the first transition state in the aqueous cleavage of the Si-Sb bond of SiF3-SbH2 (a cluster model of antimony-doped silicon) by water (3 further explicit waters, in pure water, associative path; at this point: Si-O forms and H transfer) was studied in B3LYP-D4/C-PCM, where its internuclear distance of the scissile Si–Sb bond to the leaving group equals 2.599 Å, its magnitude of the imaginary vibrational frequency equals 195 1/cm, its d(Si–O) of the forming bond equals 2.258 Å and its bond angle between the attacking and departing groups equals 175 degrees.